Computed values

r2SCAN on r2SCAN+rVV10 geometries run on amorphous SiO2 of low density, reaction Si-O + HF → Si-F + H-O of one molecule with one Si-O bond, at one 1.62 Å bond picked for a low transition state, with the attacked Si bonded to 4 O, and the leaving O to 2 Si at an angle of 129° to the bond (remark: barely checked against measurements; the glass is a bond-switching model; probably about 0.2 eV too low, to judge by coupled cluster on molecules; the attacked bond doesn't fully break) finished: transition-state energy relative to the gas-phase molecule and pristine glass = 0.46 eV, ETS − E(lowest state of the molecule beside the bond) = 0.74 eV
HSE06-D3(BJ)//r2SCAN+rVV10 run on OH-terminated amorphous Al₂O₃ (7.2 OH nm⁻²), reaction O-[C3H9Si]* + Hf(NMe2)4 → O-Hf(NMe2)3* + [C3H9Si]NMe2 (Hf(NMe2)4 = tetrakis(dimethylamido)hafnium) at a full inhibitor layer of (dimethylamino)trimethylsilane (bound by SiMe3(NMe2) + H* → SiC3H9* + C2H7N; 2.7 per nm²), less one molecule per cell,, 1.11 nm² of surface per supercell (remark: not checked against measurements; one patch of a glass that a learned potential made; the slab has a lower form) finished: TS energy relative to separated reactants = 0.18 eV, energy barrier with respect to the adsorbed state = 1.33 eV, ΔE_rxn (separated reactants → adsorbed products) = -0.72 eV, ΔE, separated reactants → separated products = -0.54 eV
optB88-vdW//r2SCAN+rVV10 run on clean copper (111) surface, reaction RuO4 → RuO3* + O* at a full inhibitor layer of ethanethiol (bound by EtSH → C2H5S* + ½ H2; 6.1 per nm²), less one molecule per cell,, 1.48 nm² of surface per supercell (remark: not checked against measurements; from a constrained structure, not a true saddle) finished: TS energy relative to separated reactants = -1.61 eV, energy barrier with respect to the adsorbed state = 0.87 eV, ETS(inhibited) − ETS(uninhibited), each at its best site = 0.29 eV
optB88-vdW//r2SCAN+rVV10 run on OH-terminated amorphous HfO₂ (6.7 OH nm⁻²), reaction [C2H5O]* + MoCl5 → Cl* + [C2H5O]MoCl4 at a full inhibitor layer of ethanol (bound by EtOH + OH* → C2H5O* + H2O; 5.9 per nm²), 1.19 nm² of surface per supercell (remark: not checked against measurements; an unconfirmed saddle; one patch of a glass that a learned potential made) finished: TS energy relative to separated reactants = 0.30 eV, energy barrier with respect to the adsorbed state = 1.21 eV
rev-vdW-DF2 on r2SCAN+rVV10 geometries run on Na₂Si₂O₅ with an amorphous structure, reaction Si-O + H2O → Si-OH + H-O of one molecule with one Si-O bond, at a representative 1.58 Å Si–O bond, attacked Si coordinated by 4 O, leaving O by 1 Si and 3 Na at 92°, 108° and 132° to the bond (remark: barely checked against measurements; a learned potential made the glass; other bonds change too; probably about 0.2 eV too low, to judge by coupled cluster on molecules; the search is unsure in glasses with a metal; the attacked bond doesn't fully break) finished: transition-state energy relative to the gas-phase molecule and pristine glass = 1.11 eV
r2SCAN+rVV10 run on Si₄O₅N₂ with an amorphous structure, reaction Si-O + H2O → Si-OH + H-O of one molecule with one Si-O bond, attack on Si bonded to 3 O and 1 N, cleaving one 1.64 Å bond to O that bridges 2 Si at 94°, site chosen for low TS energy (remark: barely checked against measurements; a learned potential made the glass; probably about 0.2 eV too low, to judge by coupled cluster on molecules) finished: transition-state energy relative to the gas-phase molecule and pristine glass = 0.18 eV, ETS − E(lowest state of the molecule beside the bond) = 0.77 eV
rev-vdW-DF2//r2SCAN+rVV10 run on Cu₂O(100) with bridging OH at an areal density of 5.6/nm², standing in for copper's native oxide, reaction Hf(NMe2)4 → Hf(NMe2)3* + NMe2* (Hf(NMe2)4 = tetrakis(dimethylamido)hafnium) at a full inhibitor layer of aniline (bound by aniline + OH* → C6H6N* + H2O; 4.2 per nm²), 1.43 nm² of surface per supercell (remark: not checked against measurements; from a constrained structure, not a true saddle) finished: TS energy relative to separated reactants = 4.89 eV, energy barrier with respect to the adsorbed state = 5.51 eV
HSE06-D3(BJ)//r2SCAN+rVV10 run on OH-terminated amorphous TiO₂ (4.1 OH nm⁻²), reaction [C4H9O3P]H* + Ru(EtCp)2 → [C4H9O3P]Ru(EtCp)* + EtCpH (Ru(EtCp)2 = bis(ethylcyclopentadienyl)ruthenium) at a full inhibitor layer of butylphosphonic acid (bound by BuPO3H2 + OH* → PC4H10O3* + H2O; 3.4 per nm²), 1.46 nm² of surface per supercell (remark: not checked against measurements; one patch of a glass that a learned potential made) finished: TS energy relative to separated reactants = 2.02 eV, energy barrier with respect to the adsorbed state = 2.93 eV, ΔE_rxn (separated reactants → adsorbed products) = 0.59 eV, ΔE, separated reactants → separated products = 1.76 eV
optB88-vdW//r2SCAN+rVV10 run on clean tungsten (110) surface, reaction [C6H13S]* + HfCp(NMe2)3 → NMe2* + [C6H13S]Hf(C5H5)(NMe2)2 (HfCp(NMe2)3 = (cyclopentadienyl)tris(dimethylamido)hafnium) at a full inhibitor layer of hexanethiol (bound by HexSH → C6H13S* + ½ H2; 6.1 per nm²), less one molecule per cell,, 1.48 nm² of surface per supercell (remark: not checked against measurements; from a constrained structure, not a true saddle; the reference layer relaxed to a lower form) finished: TS energy relative to separated reactants = 6.73 eV, energy barrier with respect to the adsorbed state = 7.77 eV
r2SCAN+rVV10 run on clean ruthenium (0001) surface, reaction [C2H3O2]* + AlMe3 → Me* + [C2H3O2]AlMe2* (AlMe3 = trimethylaluminium) at a full inhibitor layer of acetic acid (bound by AcOH → C2H3O2* + ½ H2; 7.6 per nm²), less one molecule per cell,, 1.57 nm² of surface per supercell (remark: not checked against measurements; a higher saddle may lie on the way; an unconfirmed saddle) finished: TS energy relative to separated reactants = -0.07 eV, energy barrier with respect to the adsorbed state = 0.62 eV
r2SCAN+rVV10 run on a-Si₃N₄ with 4.3 NH₂/nm² and 4.3 NH/nm², reaction N-H* + MoO2Cl2 → N-MoO2Cl* + HCl at a full inhibitor layer of benzenethiol (bound by PhSH + NH2* → C6H5S* + NH3; 3.4 per nm²), 1.16 nm² of surface per supercell (remark: not checked against measurements; its edge-sharing tetrahedra may be unusually reactive; one patch of a glass that a learned potential made; the slab has a lower form) finished: TS energy relative to separated reactants = 0.79 eV, energy barrier with respect to the adsorbed state = 1.41 eV, ΔE_rxn (separated reactants → adsorbed products) = 0.35 eV, ΔE, separated reactants → separated products = 0.70 eV
r2SCAN+rVV10 run on amorphous Si2N2O, reaction Si-N + HF → Si-F + H-N of one molecule with one Si-N bond, at one 1.75 Å bond picked as typical, with the attacked Si bonded to 1 O and 3 N, and the leaving N to 3 Si at angles of 87° and 134° to the bond (remark: barely checked against measurements; a learned potential made the glass; other bonds change too; probably about 0.2 eV too low, to judge by coupled cluster on molecules; the highest of 3 saddles) finished: transition-state energy relative to the gas-phase molecule and pristine glass = 1.45 eV, ETS − E(lowest state of the molecule beside the bond) = 2.06 eV
optB88-vdW//r2SCAN+rVV10 run on hydroxylated m-ZrO₂(1̄11), bridging OH coverage 4.5 nm⁻², reaction O-H* + Ru(tmm)(CO)3 → O-Ru(CO)3(tmm·H)* (Ru(tmm)(CO)3 = tricarbonyl(trimethylenemethane)ruthenium) at a full inhibitor layer of acetic acid (bound by AcOH + OH* → C2H3O2* + H2O; 4.5 per nm²), less one molecule per cell,, 1.33 nm² of surface per supercell (remark: not checked against measurements) finished: TS energy relative to separated reactants = 0.87 eV, energy barrier with respect to the adsorbed state = 1.91 eV, ETS(inhibited) − ETS(uninhibited), each at its best site = 0.74 eV, ΔE_rxn (separated reactants → adsorbed products) = -0.01 eV
HSE06-D3(BJ)//r2SCAN+rVV10 run on Si(100) (2×1) reconstructed surface with every dimer atom capped by one H, reaction Si-H* + Hf(MeCp)2Me2 → Si-Me* + HfH(MeCp)2Me (Hf(MeCp)2Me2 = dimethylbis(methylcyclopentadienyl)hafnium), 1.18 nm² of surface per supercell (remark: r2SCAN+rVV10 missed its lab check on barriers) finished: TS energy relative to separated reactants = 0.31 eV
r2SCAN+rVV10 run on SiOₓ (amorphous, x = 1.5, cell formula Si₄₄O₆₆), reaction Si-Si + HF → Si-F + H-Si of one molecule with one Si-Si bond, at one 2.34 Å bond picked as typical, with the attacked Si bonded to 2 O and 2 Si, and the leaving Si to 4 Si at angles of 96°, 97° and 104° to the bond (remark: barely checked against measurements; the glass is a bond-switching model; other bonds change too; probably about 0.2 eV too low, to judge by coupled cluster on molecules) finished: transition-state energy relative to the gas-phase molecule and pristine glass = 1.22 eV, ETS − E(lowest state of the molecule beside the bond) = 1.35 eV
optB88-vdW//r2SCAN+rVV10 run on OH-terminated amorphous InGaZnO₄ (6.9 OH nm⁻²), reaction O-[C3H9Si]* + MoO2Cl2 → O-MoO2Cl* + [C3H9Si]Cl at a full inhibitor layer of (dimethylamino)trimethylsilane (bound by SiMe3(NMe2) + H* → SiC3H9* + C2H7N; 3.4 per nm²), 1.16 nm² of surface per supercell (remark: not checked against measurements; one patch of a glass that a learned potential made; the slab has a lower form) finished: TS energy relative to separated reactants = 1.72 eV, energy barrier with respect to the adsorbed state = 2.13 eV, ΔE_rxn (separated reactants → adsorbed products) = 1.38 eV, ΔE, separated reactants → separated products = -0.44 eV
PBE0-D3(BJ) on r2SCAN+rVV10 geometries run on hydrogenated amorphous SiCN with 39 atomic percent hydrogen (simulated as Si₃₆N₂₂C₂₈H₅₄), reaction Si-H + HF → Si-F + H2 of one molecule with one Si-H bond, attack at Si bearing 1 H, 2 N and 1 C, leaving H attached to 1 Si, at one 1.49 Å bond selected for a low-energy TS (remark: barely checked against measurements; the glass is a bond-switching model; other bonds change too; probably about 0.2 eV too low, to judge by coupled cluster on molecules; the highest of 2 saddles) finished: transition-state energy relative to the gas-phase molecule and pristine glass = 0.75 eV, ETS − E(lowest state of the molecule beside the bond) = 1.09 eV
rev-vdW-DF2 on r2SCAN+rVV10 geometries run on amorphous SiO₂ with one OH group per six Si atoms (Si₃₆O₇₅H₆ model), reaction Si-O + H2O → Si-OH + H-O of one molecule with one Si-O bond, for one 1.64 Å Si–O bond chosen for its low-energy transition state, attacked Si coordinated by 4 O, leaving O by 2 Si, Si–O–Si angle 120° (remark: barely checked against measurements; the glass is a bond-switching model; probably about 0.2 eV too low, to judge by coupled cluster on molecules) finished: transition-state energy relative to the gas-phase molecule and pristine glass = 0.42 eV, ETS − E(lowest state of the molecule beside the bond) = 0.92 eV
PBE0-D3(BJ) on r2SCAN+rVV10 geometries run on non-crystalline SiC hydrogenated to 42 at.% H (cell formula Si₄₀C₄₄H₆₀), reaction Si-H + H2 → Si-H + H2 of one molecule with one Si-H bond, for a single site chosen for its low-energy transition state, bond length 1.47 Å, the Si under attack bound to 1 H and 3 C and the departing H to 1 Si (remark: barely checked against measurements; the glass is a bond-switching model; other bonds change too; probably about 0.2 eV too low, to judge by coupled cluster on molecules) finished: transition-state energy relative to the gas-phase molecule and pristine glass = 2.32 eV, ETS − E(lowest state of the molecule beside the bond) = 2.36 eV
HSE06-D3(BJ)//r2SCAN+rVV10 run on amorphous WO₃, OH coverage 4.1 nm⁻² (native WOx model), reaction [C4H12NSi]H* + Ru(EtCp)2 → [C4H12NSi]Ru(EtCp)* + EtCpH (Ru(EtCp)2 = bis(ethylcyclopentadienyl)ruthenium) at a full inhibitor layer of bis(dimethylamino)dimethylsilane (bound by SiMe2(NMe2)2 + 2 H* → SiC4H13N* + C2H7N; 2.0 per nm²), less one molecule per cell,, 1.46 nm² of surface per supercell (remark: not checked against measurements; one patch of a glass that a learned potential made) finished: TS energy relative to separated reactants = 2.61 eV, energy barrier with respect to the adsorbed state = 3.80 eV, ΔE_rxn (separated reactants → adsorbed products) = 1.68 eV
rev-vdW-DF2//r2SCAN+rVV10 run on clean platinum (111) surface, reaction HfCl4 → HfCl3* + Cl* at a full inhibitor layer of (dimethylamino)trimethylsilane (bound by SiMe3(NMe2) → SiC5H14N* + ½ H2; 1.8 per nm²), less one molecule per cell,, 1.67 nm² of surface per supercell (remark: not checked against measurements; an unconfirmed saddle) finished: TS energy relative to separated reactants = -1.67 eV, energy barrier with respect to the adsorbed state = 0.41 eV, ETS(inhibited) − ETS(uninhibited), each at its best site = -0.47 eV
HSE06-D3(BJ)//r2SCAN+rVV10 run on OH-covered wurtzite CoO(0001) (5.7 bridging OH/nm²) as a model for the native oxide on Co, reaction [C6H5N]H* + HfCl4 → [C6H5N]HfCl3* + HCl at a full inhibitor layer of aniline (bound by aniline + OH* → C6H6N* + H2O; 3.6 per nm²), 1.40 nm² of surface per supercell (remark: not checked against measurements; from a constrained structure, not a true saddle; the products lie above the transition state) finished: TS energy relative to separated reactants = 0.86 eV
rev-vdW-DF2//r2SCAN+rVV10 run on bare Co(0001), reaction MoCl5 → MoCl4* + Cl* at a full inhibitor layer of bis(dimethylamino)dimethylsilane (bound by SiMe2(NMe2)2 → SiC6H17N2* + ½ H2; 0.7 per nm²), 1.47 nm² cell (remark: not checked against measurements; other bonds change too) finished: TS energy relative to separated reactants = -4.17 eV, ΔE_rxn (separated reactants → adsorbed products) = -4.91 eV
rev-vdW-DF2 on r2SCAN+rVV10 geometries run on amorphous SiBCN with 8 at.% H (Si₂₈B₂₄N₅₄C₈H₁₀ model), reaction B-C + H2 → B-H + H-C of one molecule with one B-C bond, at one 1.57 Å bond taken as typical, where the attacked boron bonds to 2 N and 1 C and the departing carbon to 2 B and 2 Si, making angles of 108°, 113° and 114° with the bond (remark: barely checked against measurements; the glass is a bond-switching model; other bonds change too; this glass's gap and easiest reactions may be those of defects; probably about 0.2 eV too low, to judge by coupled cluster on molecules) finished: transition-state energy relative to the gas-phase molecule and pristine glass = 1.97 eV, ETS − E(lowest state of the molecule beside the bond) = 1.56 eV
rev-vdW-DF2 on r2SCAN+rVV10 geometries run on BPSG dielectric containing three boron and two phosphorus atoms per 14 silicon atoms (represented by Si₂₈B₆P₄O₇₅), reaction Si-O + H2O → Si-OH + H-O of one molecule with one Si-O bond, lowest among the bonds of this kind examined (remark: barely checked against measurements; the glass is a bond-switching model; probably about 0.2 eV too low, to judge by coupled cluster on molecules; the molecule may have easier ways to react) finished: transition-state energy relative to the gas-phase molecule and pristine glass = 0.29 eV
optB88-vdW//r2SCAN+rVV10 run on bare TiN(100) surface, reaction Ru(dmbd)(CO)3 → Ru(dmbd)(CO)2* + CO* (Ru(dmbd)(CO)3 = tricarbonyl(2,3-dimethylbutadiene)ruthenium) at a full inhibitor layer of 3-hexyne (bound by hexyne → C6H9* + ½ H2; 2.8 per nm²), 1.78 nm² of surface per supercell (remark: not checked against measurements; an unconfirmed saddle) finished: TS energy relative to separated reactants = 1.50 eV, ETS(inhibited) − ETS(uninhibited), each at its best site = 2.34 eV
r2SCAN+rVV10 run on clean molybdenum (110) surface, reaction HfCl4 → HfCl3* + Cl* at a full inhibitor layer of aniline (bound by aniline → C6H6N* + ½ H2; 2.6 per nm²), 1.54 nm² of surface per supercell (remark: not checked against measurements; an unconfirmed saddle; the inhibitors move aside, over an unknown barrier) finished: TS energy relative to separated reactants = 0.38 eV, energy barrier with respect to the adsorbed state = 1.09 eV, ETS(inhibited) − ETS(uninhibited), each at its best site = 3.56 eV
HSE06-D3(BJ)//r2SCAN+rVV10 run on OH-terminated amorphous Ta₂O₅ (4.7 OH nm⁻²), reaction [C4H9S]* + MoO2Cl2 → Cl* + [C4H9S]MoO2Cl at a full inhibitor layer of butanethiol (bound by BuSH + OH* → C4H9S* + H2O; 3.1 per nm²), less one molecule per cell,, 1.27 nm² of surface per supercell (remark: not checked against measurements; one patch of a glass that a learned potential made; the slab has a lower form) finished: TS energy relative to separated reactants = -0.78 eV, energy barrier with respect to the adsorbed state = 0.34 eV, ΔE_rxn (separated reactants → adsorbed products) = -1.29 eV, ΔE, separated reactants → separated products = 0.05 eV
PBE0-D3(BJ) on r2SCAN+rVV10 geometries run on hydrogenated amorphous Si network (H₁₂Si₁₀₈) in which 10% of the atoms are H, reaction Si-Si + HF → Si-F + H-Si of one molecule with one Si-Si bond, at one 2.43 Å bond picked for a low product, with the attacked Si bonded to 4 Si, and the leaving Si to 4 Si at angles of 62°, 91° and 119° to the bond (remark: barely checked against measurements; a learned potential made the glass; other bonds change too; some cells of the glass have a lower form; probably about 0.2 eV too low, to judge by coupled cluster on molecules; the highest of 2 saddles) finished: transition-state energy relative to the gas-phase molecule and pristine glass = 0.39 eV
rev-vdW-DF2 on r2SCAN+rVV10 geometries run on amorphous silicon oxycarbide with 9% C and no H (modelled as Si42C10O64), reaction Si-O + NH3 → Si-NH2 + H-O of one molecule with one Si-O bond, lowest found in a search over such bonds (remark: barely checked against measurements; the glass is a bond-switching model; probably about 0.2 eV too low, to judge by coupled cluster on molecules) finished: transition-state energy relative to the gas-phase molecule and pristine glass = -0.25 eV
rev-vdW-DF2//r2SCAN+rVV10 run on AlN(0001), with NH2 on three in four of the top Al atoms and NH3 on the rest, reaction N-H* + Ru(PhEt)(Et-chd) → N-Ru(PhEt)(Et-chd·H)* (Ru(PhEt)(Et-chd) = (1-ethyl-1,4-cyclohexadiene)(ethylbenzene)ruthenium), 1.00 nm² cell (remark: r2SCAN+rVV10 missed its lab check on barriers; a lower path may exist; the polar slab has an unscreened field) finished: TS energy relative to separated reactants = 1.94 eV
r2SCAN+rVV10 run on BSG oxide with a 4:15 B-to-Si atomic ratio (simulation cell Si₃₀B₈O₇₂), reaction B-O + HF → B-F + H-O of one molecule with one B-O bond, attack on B with 3 O ligands, at one bond of length 1.37 Å selected for a low TS, leaving O attached to 1 B and 1 Si at 124° relative to the bond (remark: barely checked against measurements; the glass is a bond-switching model; probably about 0.2 eV too low, to judge by coupled cluster on molecules) finished: transition-state energy relative to the gas-phase molecule and pristine glass = 0.29 eV, ETS − E(lowest state of the molecule beside the bond) = 0.88 eV